First-principles data

- transition state in the aqueous oxidation of the Ge-Si bond of GeH(SiH3)(OH)-SiH3 (a cluster model of SiGe) by H2SO5, 3 further explicit waters, etchant at 1 mol/L, its parts already together, one-step oxidation; at this point: Ge-O forms, Si-O forms, Ge-Si breaks, O-O breaks and 3 H transfers: ωB97M-V/SMD//B3LYP-D4 WBI of the Ge–Si bond to the leaving group 0.74, IAO-derived charge of the germanium center 0.39 e, intrinsic atomic orbital (IAO) charge of the departing silicon 0.67 e, Wiberg bond index of the forming Ge–O bond 0.14